## (11-20) BaCaAs2 surface in P-6m2, #187, film thickness 11.8 Å
HSE06 results
remark: doubtful: it includes the strain energy of another functional's geometry
E_surf: 0.8 J m⁻²

## GaSO3H in P-1, #2
vdW-DF-cx results
hole effective mass (harmonic mean over directions): 3.256 m_0
highest Gamma-point phonon wavenumber of the calculated cell: 2079 cm-1

## Ni2AgIn2, slab model of the (11-20) surface, approximately 9 Å thick, with Co on the outermost Ag sites
HSE06 results
calculated Eg: 0.0 eV

## PbC2N2S2 in C2/c, neutral N interstitial, 28-atom cell
r2SCAN+rVV10 results
calculated gap between the highest occupied and lowest unoccupied levels: 0.716 eV

## Mg2Cd3SSe4 in R3m, (11-20) surface, 8.4 Å film
PBEsol results
ionization energy: 5.9 eV

## Pd3Ni3GeSi5 in P4mm, #99, Fe_{Ni} (site 2 of 3), substitution level 1/12
PBEsol results
electronic density of states near the Fermi level (within about 0.4 eV): 0.267 states/eV per atom

## BaMg2AgGa in I4mm, #107, La_{Ba}, substitution level 1/5
BEEF-vdW results
remark: doubtful: it includes the strain energy of another functional's geometry
substitution energy: -0.1 eV

## VFeCo4B8 in C2/m, #12
r2SCAN+rVV10 results
calculated Eg: 0.0 eV

## CoNi3Cu2Al6 in Amm2, #38, Ga_{Al} (next to 6 Al, 2 Cu and 6 Ni), substitution level 1/12
HSE06 results
substitution energy: 0.5 eV

## Ag2InBS4 in I-4, (100) surface, 13.9 Å film
MS0 results
ionization energy: 5.3 eV

## PdCu2 in I4/mmm, (001) surface, 8.9 Å film
HSE06 results
work function φ: 4.3 eV

## MgCd4O5 in I-4, (100) surface, 7.8 Å film
r2SCAN results
ionization energy: 5.7 eV

## Co4Ni in I4/m, #87
PET-OMat-S (machine-learned potential) results
bulk modulus K: 169 GPa

## Ta2Co3Cu3 in Cm, (010) surface, 3.6 Å film
HSE06 results
remark: doubtful
work function φ: 4.0 eV

## (0001) TaZn3 surface in P63/mmc, #194, film thickness 11.1 Å
r2SCAN+SOC results
E_surf: 1.9 J m⁻²

## YSc2Hf3Ir6 in Immm, #71
LDA results
remark: doubtful: it includes the strain energy of another functional's geometry
ΔEf: -0.9 eV per atom

## Co2AgCu in Cm, #8
r2SCAN+rVV10 results
electronic density of states near the Fermi level (within about 0.4 eV): 0.588 states/eV per atom
near-EF spin polarization: -56.40 %
maximum local spin moment: 1.970 μ_B

## Ta4WMo, slab model of the (110) surface, ca. 9 Å thick
PBEsol results
calculated Eg: 0.0 eV

## Pb2AsI in R3m, #160, As_{i}⁰, 28-atom supercell, elemental reference states
AM05 results
remark: doubtful: it includes the strain energy of another functional's geometry
E_form: 1.1 eV

## NbIr8 in I4/mmm, #139
r2SCAN results
calculated Eg: 0.0 eV

## MnCoPtGa in F-43m, (110) surface, 6.3 Å film
HSEsol results
total magnetic moment per atom: 1.5 μB per atom

## Mg2Pt3Ga2 in R-3m, #166, Al_{Ga}, substitution level 1/14
TM results
remark: doubtful: it includes the strain energy of another functional's geometry
substitution energy: -0.5 eV

## Ga3AlPAs3 in P3m1, #156, Sb_{P}, substitution level 1/4
HSE12 results
calculated largest Eg near the Fermi energy: 1.806 eV
calculated gap between the highest occupied and lowest unoccupied levels: 1.806 eV

## Pb6SSe4Te in P1, #1
HISS results
calculated largest Eg near the Fermi energy: 1.008 eV
calculated gap between the highest occupied and lowest unoccupied levels: 1.008 eV